rhombohedral Zr2V3Ru in R-3m, rhombohedral, Ru-99 Mossbauer data by r²SCAN → Ru Mössbauer isomer shift with respect to ruthenium metal 0.34 mm/s, quadrupole coupling eQV_zz at the Ru site 0.44 mm/s, electric field gradient V_zz at Ru 5.64 ×10²¹ V/m², EFG asymmetry parameter η at the Ru site 0.03
monoclinic NaCeBrCl4 in C2/m, monoclinic by r2SCAN+rVV10 → m* of holes at 3° from the a-axis 2.0 m_0, hole effective mass along [010] 2.6 m_0, effective mass of holes at 3° to the ab-plane normal 30 m_0